First-principles data

With r2SCAN+rVV10, we obtain for the band of the rock of CH3 bonded to Hf (mixed with the motion of the slab's own bonds; 3 modes per cell) at the reacting site after the step O-H* + Hf(MeCp)2Me(OMe) → O-Hf(MeCp)Me(OMe)* + MeCpH on OH-terminated α-cristobalite SiO2(101) with 4.9 single Si-OH groups per nm² (computational cell 1.6 nm² in area) (remark: such values missed their lab check in r2SCAN+rVV10; the product may have lower forms; less sure, as it couples to atoms that were held) a harmonic wavenumber of the band's lowest mode of 529 cm-1, a harmonic wavenumber of the band's highest mode of 579 cm-1, a harmonic wavenumber (as seen by a field normal to the surface) of 558 cm-1 and a harmonic wavenumber (as seen by a field parallel to the surface) of 543 cm-1.
With r2SCAN+rVV10, we obtain for the band of the antisymmetric deformation of GeH3 bonded to Si (4 modes per cell) at the reacting site after the step Ge2H6(g) → GeH3* + GeH3* (at an adatom and the nearest rest atom (bare Si and bare Si)) on clean Si(111)-(2×2) adatom surface (computational cell 1.5 nm² in area) (remark: the product may have lower forms) a harmonic wavenumber of the band's lowest mode of 871 cm-1 and a harmonic wavenumber of the band's highest mode of 878 cm-1.
Calculations on the band of the Si-N stretch of NH2 bonded to Si (mixed with the motion of the slab's own bonds; the higher in wavenumber of 2 such; 4 modes per cell) at the reacting site before the step N-H* + SiMe3(NMe2) → N-SiMe3* + HNMe2 on amorphous Si3N4 with 4.3 NH2 and 4.3 NH per nm² (1.2 nm² cell) with r2SCAN+rVV10 (remark: such values missed their lab check in r2SCAN+rVV10; one small patch, and a learned potential made the glass) yield a harmonic wavenumber of the band's lowest mode of 806 cm-1, a harmonic wavenumber of the band's highest mode of 875 cm-1, a harmonic wavenumber (as seen by a field normal to the surface) of 858 cm-1 and a harmonic wavenumber (as seen by a field parallel to the surface) of 864 cm-1.